Simulation summary

r2SCAN+rVV10 predicts that rhombohedral BaLaS2 (space group R-3m) has an average QTAIM charge of Ba of 1.29 e, an average QTAIM charge of La of 1.72 e and an average QTAIM charge of S of -1.51 e. r2SCAN meta-GGA predicts that triclinic Mn3Al2Si3 (space group P-1) has a g(E_F) of 0.31 per eV per atom.